DFT results

Task: estimate the ωB97M-V//r2SCAN+rVV10 result for CO2/rutile SnO2(110), hydroxylated (terminal OH: 4.7 nm⁻², bridging OH: 4.7 nm⁻²) (associative (non-dissociative) adsorption at 0.78 nm⁻²) (remark: not checked against measurements; depends on the slab's thickness).
Answer: adsorption energy E_ads (negative = exothermic) -0.32 eV

Task: estimate the transition-state theory on optB88-vdW//r2SCAN+rVV10 result for the reaction [C5H7O2]* + Ru(tmm)(CO)3 → [C5H7O2]Ru(tmm)(CO)2* + CO (Ru(tmm)(CO)3 = tricarbonyl(trimethylenemethane)ruthenium) at a full inhibitor layer of acetylacetone (enol) (bound by Hacac + OH* → C5H7O2* + H2O; 3.6 per nm²), less one molecule per cell, on amorphous Al2O3 with 7.2 OH per nm² (1.11 nm² cell, gas at 10 Pa) (remark: not checked against measurements; an unconfirmed saddle; one patch of a glass that a learned potential made; the slab has a lower form; with estimated vibrations).
Answer: log10 of net reaction events per site per second at 150 °C, disregarding competing reactions -16.3, log10 of net reaction events per site per second at 250 °C, disregarding competing reactions -13.5 and log10 of net reaction events per site per second at 350 °C, disregarding competing reactions -11.6

Q: What does r2SCAN+rVV10 give for a 5-layer stack of WSe2 in AbA CaC AbA BaB AbA stacking (site letters run upward through the stack, cations lowercase and anions uppercase) (remark: not checked against measurements)?
A: The per-interface interlayer cohesive energy is 22.20 meV/Å^2, the potential step ΔV (upper minus lower vacuum) is -0.7 mV and the out-of-plane 2D polarisation (positive upwards) is -0.006 pC/m.

Q: What does PBE0-D3(BJ)//ωB97X-D3(BJ) give for the gas-phase dissociation SiF2(SH) → SiF(SH) + F (remark: not checked against measurements)?
A: The D_0 is 4.63 eV.

Q: What does r2SCAN+rVV10 give for a neutral C atom on P's site in clean GaP(001)-(2×4) in the mixed-dimer model (2.36 nm² surface cell) (remark: includes a rearrangement of the surface)?
A: The Bader charge of the C atom (in the top atomic layer) is -1.17 e.

Q: What does rev-vdW-DF2 give for the reaction (Cp)* → CHCHCHCHCH* on Si-terminated hexagonal MoSi2(10-11) (remark: this method missed its lab check)?
A: The activation energy from the adsorbed reactant is 1.03 eV.

Task: estimate the r2SCAN with semicore states result for an In atom (bonded to 6 O at 2.04 to 2.58 Å) in amorphous oxide with a metal composition of In:Ga:Zn = 2:1:1 (non-defective cell, melt-quench realization 5) (remark: such values missed their lab check, which had only other elements; a learned potential made the glass).
Answer: ¹¹⁵In quadrupolar coupling constant C_Q -229 MHz

Task: estimate the r2SCAN+rVV10//rev-vdW-DF2 result for the reaction SiO* → O* + Si* on Si-terminated IrSi(011) (axes b < a < c) (remark: not checked against measurements).
Answer: ΔE of reaction with adsorbates at infinite separation 1.39 eV

Q: What does transition-state theory on r2SCAN+rVV10 give for the reaction PhSH → SH* + C6H5* (PhSH = benzenethiol) on bare Cu(111) (0.88 nm² cell, gas at 10 Pa) (remark: this method missed its lab check on sticking probabilities; the product can fall back, so it assumes a further step that takes 1 s; with estimated vibrations)?
A: The log10 of net reaction events per site per second at 150 °C, disregarding competing reactions is 1.8, the log10 of net reaction events per site per second at 250 °C, disregarding competing reactions is -0.3, the log10 of net reaction events per site per second at 350 °C, disregarding competing reactions is -2.5 and the log10 of net reaction events per site per second at 450 °C, disregarding competing reactions is -4.0.

Q: What does optB88-vdW//rev-vdW-DF2 give for MeCpH adsorbed on Ir(111) (MeCpH: 1-methylcyclopentadiene) (remark: the same calculation in rev-vdW-DF2 missed its lab check)?
A: The E_ads (negative if bound) is -2.39 eV and the E_form using CH4 gas and H2 gas as references is 4.06 eV.

Q: What does optB88-vdW//rev-vdW-DF2 give for the reaction CH2CHCCH2* + O* → CH2CCHCH* + OH* on the Ru(10-15) surface (remark: the same calculation in rev-vdW-DF2 missed its lab check)?
A: The reaction barrier referenced to the separately adsorbed reactants is 1.55 eV.

Task: estimate the PBEsol on r2SCAN+rVV10 geometries result for a polar o-phase (Pca21) Hf0.5Zr0.5O2 (001) film with 6 layers of metal ions and vacuum on both sides (spontaneous polarization along c, Hf/Zr/Hf/Zr plane sequence, 1 H2O/26 Å² adsorbed on each face, 1 H⁺/26 Å² shifted from the + face to the − face) (remark: not checked against measurements; sensitive to the arrangement of H).
Answer: difference in vacuum energy level, positively poled face minus negatively poled face 1.11 eV

Q: What does ωB97M-V//ωB97X-D3(BJ) give for gaseous Nb(NtBu)(NEt2) (name: (tert-butylimido)(diethylamido)niobium) (remark: a ground state's spin is unsure)?
A: The ΔE_relax (cation, neutral geometry → rearranged cation geometry) is -0.85 eV.

Q: What does RPBE on rescaled r2SCAN geometries give for Cu3Al (space group Pmmn) (a < b setting) (remark: not checked against measurements)?
A: The ballistic conductance per cross-sectional area of the bulk crystal for [001] transport at 300 K is 0.936 ×10¹⁵ S/m².

Q: What does CCSD(T)//PBE0-D3(BJ) give for the gas-phase reaction TaEt5 + HF → TaEt4F + C2H6 (remark: not checked against measurements; the reactants first form a complex; the barrier from the reactants' complex may be much higher)?
A: The single-step enthalpy barrier at 298 K from separated reactants is -3.1 kJ mol⁻¹.

Q: What does r2SCAN give for an O atom (bonded to 1 In and 2 Ga; 2.48 Å from the defect) at an O vacancy holding one H (charge -1; as H on metal; the missing O was bonded to 1 In, 1 Ga and 1 Zn; nearest metals Ga at 1.7 Å, In at 2.1 Å, Zn at 2.5 Å, Ga at 2.9 Å and Ga at 3.1 Å) in amorphous oxide with a metal composition of In:Ga:Zn = 1:2:1 (remark: not checked against measurements; a learned potential made the glass; it may ionize in a larger cell; metals trap two of the electrons, and in HSE06 such forms are almost never as stable as charge +1; without the cell's charged background, about 0.2 eV higher per unit of positive charge; with the core hole its sign may differ)?
A: The initial-state oxygen 1s core-electron binding energy minus its mean value in the film without defects is -0.23 eV and the initial-state O 1s core-level shift (CLS) from the same atom's binding energy in the pristine structure is -0.14 eV.